DFT results

When an O atom (bonded to 3 Ga; 3.35 Å from the defect) at an O vacancy (charge 0; the missing O was bonded to 3 Ga; nearest metals Ga at 1.5 Å, Ga at 1.6 Å, Ga at 2.5 Å, Ga at 3.3 Å and Ga at 3.3 Å) in amorphous Ga₂O₃ (a-Ga₂O₃) is calculated with HSE06 on r2SCAN geometries (remark: such values missed their lab check; a learned potential made the glass), the quadrupole coupling C_Q of ¹⁷O is 6.16 MHz.
When an O atom (bonded to 4 In at 2.16 to 2.23 Å) in low-density amorphous InGaZnO₄ (5.24 g/cm³) (no defects, quench #8) is calculated with r2SCAN with semicore states (remark: such values missed their lab check; a learned potential made the glass), the quadrupole coupling C_Q of ¹⁷O is 1.77 MHz.
When an O atom (bonded to 3 In and 1 Ga; 3.98 Å from the defect) at interstitial H (charge -1; as a hydroxyl; nearest metals In at 2.6 Å, Ga at 2.6 Å, In at 2.8 Å, In at 2.8 Å and In at 3.1 Å) in indium gallium oxide (amorphous, 3 In per 1 Ga) is calculated with LAK on r2SCAN geometries (remark: such values missed their lab check; a learned potential made the glass; it may ionize in a larger cell; metals trap two of the electrons, and in HSE06 such forms are almost never as stable as charge +1; includes a lasting rearrangement of the glass), the quadrupole coupling C_Q of ¹⁷O is 3.63 MHz.
We ran HSE06 on r2SCAN geometries on an O atom (bonded to 1 In and 3 Zn; 3.57 Å from the defect) at interstitial H (charge -1; as H on metal; nearest metals Zn at 1.6 Å, Zn at 1.8 Å, Zn at 2.3 Å, Zn at 3.1 Å and In at 3.3 Å) in amorphous In-Zn oxide (In:Zn = 1:2) (remark: such values missed their lab check; a learned potential made the glass; usually not the lowest form at this charge; includes a lasting rearrangement of the glass; the sign means little, as η is near 1) and found that its quadrupole coupling C_Q of ¹⁷O is -2.32 MHz.
When an O atom (bonded to 2 In and 1 Ga; to 3 In and 1 Ga without the defect; 2.77 Å from the defect) at an O vacancy (charge 0; the missing O was bonded to 2 In and 1 Ga; nearest metals In at 1.7 Å, In at 1.9 Å, Ga at 2.3 Å, In at 3.3 Å and In at 3.7 Å) in amorphous 3:1:2 indium-gallium-zinc oxide is calculated with DFT (r2SCAN) (remark: such values missed their lab check; a learned potential made the glass; it may ionize in a larger cell), the quadrupole coupling C_Q of ¹⁷O is -4.29 MHz and the field-gradient asymmetry η is 0.58.
We ran LAK on r2SCAN geometries on an O atom (bonded to 1 In and 3 Zn at 1.89 to 2.26 Å) in indium zinc oxide (amorphous, 1 In per 1 Zn) (no defects, quench #4) (remark: such values missed their lab check; a learned potential made the glass) and found that its quadrupole coupling C_Q of ¹⁷O is -2.17 MHz.
We ran HSE06 on r2SCAN geometries on an O atom (bonded to 4 Zn; to 1 In and 3 Zn without the defect; 3.47 Å from the defect) at an O vacancy (charge 0; the missing O was bonded to 2 In and 2 Zn; nearest metals In at 1.7 Å, Zn at 2.3 Å, In at 2.5 Å, Zn at 2.6 Å and Zn at 3.1 Å) in indium zinc oxide (amorphous, 1 In per 3 Zn) (remark: such values missed their lab check; a learned potential made the glass; it may ionize in a larger cell; includes a lasting rearrangement of the glass) and found that its quadrupole coupling C_Q of ¹⁷O is -2.20 MHz.
When an O atom (bonded to 2 Ga and 1 Zn at 1.87 to 1.99 Å) in amorphous 2:3:1 indium-gallium-zinc oxide (no defects, quench #2) is calculated with DFT (r2SCAN) (remark: such values missed their lab check; a learned potential made the glass), the quadrupole coupling C_Q of ¹⁷O is -2.61 MHz and the field-gradient asymmetry η is 0.73.
We ran LAK on r2SCAN geometries on an O atom (bonded to 2 In and 1 Ga at 1.90 to 2.17 Å) in amorphous 10:1:1 indium-gallium-zinc oxide (no defects, quench #2) (remark: such values missed their lab check; a learned potential made the glass) and found that its quadrupole coupling C_Q of ¹⁷O is 4.16 MHz.
We ran LAK on r2SCAN geometries on an O atom (bonded to 2 In and 1 Ga at 1.83 to 2.14 Å) in amorphous In-Ga-Zn oxide (In:Ga:Zn = 4:2:3) (defect-free, quenched sample 4) (remark: such values missed their lab check; a learned potential made the glass) and found that its quadrupole coupling C_Q of ¹⁷O is 4.58 MHz.
When an O atom (bonded to 2 Ga and 1 Zn; 2.77 Å from the defect) at interstitial H (charge +1; as a hydroxyl; nearest metals Ga at 2.4 Å, Zn at 2.5 Å, Ga at 2.7 Å, Ga at 2.8 Å and Zn at 2.8 Å) in gallium zinc oxide (amorphous, 2 Ga per 1 Zn) is calculated with HSE06 on r2SCAN geometries (remark: such values missed their lab check; a learned potential made the glass), the quadrupole coupling C_Q of ¹⁷O is 5.37 MHz.
We ran HSE06 on r2SCAN geometries on an O atom (bonded to 1 Ga and 2 Zn; to 1 Ga and 3 Zn without the defect; 2.85 Å from the defect) at an O vacancy (charge +2; the missing O was bonded to 1 Ga and 2 Zn; nearest metals Zn at 2.5 Å, Zn at 2.5 Å, Ga at 2.9 Å, Ga at 3.1 Å and Ga at 3.4 Å) in gallium zinc oxide (amorphous, 1 Ga per 2 Zn) (remark: such values missed their lab check; a learned potential made the glass; includes a lasting rearrangement of the glass) and found that its quadrupole coupling C_Q of ¹⁷O is 6.14 MHz.
When an O atom (bonded to 4 In; 3.63 Å from the defect) at an O vacancy holding one H (charge +1; as H on metal; the missing O was bonded to 1 In and 2 Ga; nearest metals Ga at 1.8 Å, In at 2.0 Å, Ga at 2.7 Å, Zn at 3.2 Å and In at 3.3 Å) in amorphous 2:1:1 indium-gallium-zinc oxide is calculated with HSE06 on r2SCAN geometries (remark: such values missed their lab check; a learned potential made the glass), the quadrupole coupling C_Q of ¹⁷O is -2.69 MHz.
We ran LAK on r2SCAN geometries on an O atom (bonded to 3 Ga and 1 Zn; 3.78 Å from the defect) at interstitial H (charge +1; as a hydroxyl; nearest metals Ga at 2.4 Å, Ga at 2.6 Å, Ga at 2.6 Å, Ga at 2.8 Å and Ga at 3.4 Å) in gallium zinc oxide (amorphous, 5 Ga per 1 Zn) (remark: such values missed their lab check; a learned potential made the glass; includes a lasting rearrangement of the glass) and found that its quadrupole coupling C_Q of ¹⁷O is -1.61 MHz.
When an O atom (bonded to 3 In and 1 Ga at 1.88 to 2.42 Å) in amorphous In-Ga-Zn oxide (In:Ga:Zn = 3:1:1) (defect-free, quenched sample 1) is calculated with HSE06 on r2SCAN geometries (remark: such values missed their lab check; a learned potential made the glass), the quadrupole coupling C_Q of ¹⁷O is 3.22 MHz.
When an O atom (bonded to 2 In and 2 Ga; 3.72 Å from the defect) at an O vacancy (charge +2; the missing O was bonded to 2 In, 1 Ga and 1 Zn; nearest metals In at 2.2 Å, Ga at 2.3 Å, In at 2.3 Å, Zn at 2.9 Å and Zn at 3.4 Å) in amorphous In-Ga-Zn oxide (In:Ga:Zn = 2:1:3) is calculated with LAK on r2SCAN geometries (remark: such values missed their lab check; a learned potential made the glass; includes a lasting rearrangement of the glass), the quadrupole coupling C_Q of ¹⁷O is -1.57 MHz.